{"compound": "rhombohedral La6CoIrPt2", "space_group": "R3, no. 146", "method": "DFT-r2SCAN", "remark": "metallic, and in good metals electrons carry most of the heat", "B/G": 3.80, "longitudinal sound velocity [km/s]": 3.08, "S-wave velocity V_S [km/s]": 1.36, "average elastic wave velocity v_m [km/s]": 1.54, "Debye temperature [K]": 146, "minimum lattice thermal conductivity κ_min [W/mK]": 0.33}
{"compound": "orthorhombic VWO4", "space_group": "Pna21, no. 33", "method": "r2SCAN+U", "B/G": 2.05, "longitudinal sound velocity [km/s]": 7.04, "S-wave velocity V_S [km/s]": 3.83, "average elastic wave velocity v_m [km/s]": 4.27, "Debye temperature [K]": 578, "minimum lattice thermal conductivity κ_min [W/mK]": 1.7}
{"compound": "cubic ScHfCo2", "space_group": "Fm-3m, no. 225", "method": "DFT-r2SCAN", "remark": "metallic, and in good metals electrons carry most of the heat", "B/G": 1.64, "longitudinal sound velocity [km/s]": 5.13, "S-wave velocity V_S [km/s]": 2.98, "average elastic wave velocity v_m [km/s]": 3.30, "Debye temperature [K]": 394, "minimum lattice thermal conductivity κ_min [W/mK]": 0.99}
{"compound": "tetragonal Ca2Ag5Ga2", "space_group": "P4/mmm, no. 123", "method": "DFT-r2SCAN", "remark": "metallic, and in good metals electrons carry most of the heat", "B/G": 5.69, "longitudinal sound velocity [km/s]": 3.40, "S-wave velocity V_S [km/s]": 1.28, "average elastic wave velocity v_m [km/s]": 1.46, "Debye temperature [K]": 158, "minimum lattice thermal conductivity κ_min [W/mK]": 0.44}
{"compound": "V2Rh9Zn", "space_group": "P4/mmm", "method": "DFT-r2SCAN", "remark": "metallic, and in good metals electrons carry most of the heat", "B/G": 1.93, "longitudinal sound velocity [km/s]": 6.22, "S-wave velocity V_S [km/s]": 3.44, "average elastic wave velocity v_m [km/s]": 3.84, "Debye temperature [K]": 480, "minimum lattice thermal conductivity κ_min [W/mK]": 1.3}
{"compound": "triclinic C7H5NdO7S", "space_group": "P-1, no. 2", "method": "r2SCAN+rVV10", "B/G": 2.68, "longitudinal sound velocity [km/s]": 5.02, "S-wave velocity V_S [km/s]": 2.51, "average elastic wave velocity v_m [km/s]": 2.81, "Debye temperature [K]": 380, "minimum lattice thermal conductivity κ_min [W/mK]": 1.2}
{"compound": "trigonal Sc3Cu8Ag", "space_group": "P3m1, no. 156", "method": "DFT-r2SCAN", "remark": "metallic, and in good metals electrons carry most of the heat", "B/G": 2.62, "longitudinal sound velocity [km/s]": 5.06, "S-wave velocity V_S [km/s]": 2.55, "average elastic wave velocity v_m [km/s]": 2.86, "Debye temperature [K]": 350, "minimum lattice thermal conductivity κ_min [W/mK]": 0.96}
{"compound": "hexagonal Rb3Mo2Cl9", "space_group": "P63/mmc, no. 194", "method": "r2SCAN+U+rVV10", "B/G": 2.45, "longitudinal sound velocity [km/s]": 2.87, "S-wave velocity V_S [km/s]": 1.48, "average elastic wave velocity v_m [km/s]": 1.65, "Debye temperature [K]": 164, "minimum lattice thermal conductivity κ_min [W/mK]": 0.36}
{"compound": "monoclinic C12H8N4NiO2", "space_group": "P21/c, no. 14", "method": "r2SCAN+rVV10", "B/G": 1.99, "longitudinal sound velocity [km/s]": 5.22, "S-wave velocity V_S [km/s]": 2.86, "average elastic wave velocity v_m [km/s]": 3.19, "Debye temperature [K]": 439, "minimum lattice thermal conductivity κ_min [W/mK]": 1.3}
{"compound": "Sr4Ir", "space_group": "Cmce", "method": "r2SCAN+rVV10", "remark": "metallic, and in good metals electrons carry most of the heat", "B/G": 1.70, "longitudinal sound velocity [km/s]": 2.72, "S-wave velocity V_S [km/s]": 1.56, "average elastic wave velocity v_m [km/s]": 1.73, "Debye temperature [K]": 146, "minimum lattice thermal conductivity κ_min [W/mK]": 0.26}
{"compound": "AgNi(SO4)F", "space_group": "P-1", "method": "r2SCAN+U", "B/G": 2.38, "longitudinal sound velocity [km/s]": 4.49, "S-wave velocity V_S [km/s]": 2.33, "average elastic wave velocity v_m [km/s]": 2.61, "Debye temperature [K]": 342, "minimum lattice thermal conductivity κ_min [W/mK]": 0.99}
{"compound": "Hg6Si2O7", "space_group": "C2/m", "method": "DFT-r2SCAN", "B/G": 2.84, "longitudinal sound velocity [km/s]": 3.36, "S-wave velocity V_S [km/s]": 1.65, "average elastic wave velocity v_m [km/s]": 1.85, "Debye temperature [K]": 214, "minimum lattice thermal conductivity κ_min [W/mK]": 0.56}